A Br atom (in Br2Hf; bonded to Hf, and to Hf of the surface; accepting an H bond from O) of the adsorbed product of the step O-H* + O-HfBr3* → (O)2HfBr2* + HBr (earlier: HfBr4 binds at O-H and loses Br as HBr) on hydroxylated monoclinic HfO2(-111), with 2.3 terminal OH and 2.3 bridging OH per nm² (coverage 0.76 per nm²) was studied in r²SCAN+rVV10 (remark: the product may have lower forms), where its internuclear distance of the bromine-hafnium bond equals 2.72 Å, its Br–Hf(surf) bond length equals 2.93 Å, its H-bond distance as acceptor, measured to the H on the donor O equals 2.55 Å and its height h above the top non-H atom of the adsorbate-free slab equals 1.1 Å.